Computed values

According to PBE, fcc Cu (-0.8% uniaxial strain along [110]) has an electronic DOS in a window of about ±0.2 eV centered on the Fermi energy of 0.297 states/eV per atom, an average Fermi velocity of 10.92 10⁵ m/s, a strain energy per atom of 0.368 meV atom⁻¹ and a tension-positive uniaxial stress of -1.210 GPa.